r2SCAN+rVV10 predicts that C<sub>14</sub>H<sub>16</sub>CuN<sub>2</sub>O<sub>6</sub> in P2<sub>1</sub>/c, No. 14 has an electrons per atom (filled shells, N 2p) of 3.5, a band centre from the valence band top (filled shells, N 2p) of -5.27 eV, an electrons per atom (filled shells, H 1s) of 0.6, a band centre from the valence band top (filled shells, H 1s) of -6.48 eV, an electrons per atom (filled shells, Cu 3d) of 9.3 and a band centre from the valence band top (filled shells, Cu 3d) of -1.97 eV.
r2SCAN predicts that Sr<sub>6</sub>La<sub>4</sub>Zn<sub>3</sub>Ru<sub>2</sub>O<sub>20</sub> in P1, No. 1 has an electrons per atom (filled shells, Ru 4d) of 5.5, a band centre from the valence band top (filled shells, Ru 4d) of -4.65 eV, an electrons per atom (filled shells, O 2p) of 5.1 and a band centre from the valence band top (filled shells, O 2p) of -2.71 eV.